Computed values

crystal, space group, method, remark, maximum local magnetic moment [μ_B], magnetization [T], energy advantage of parallel spin alignment over the best alternative arrangement [meV per magnetic atom]
Gd7AlTaV7O32, Fmm2, HSE06 hybrid DFT, the magnetic order is undecided, 6.88, 0.13, -1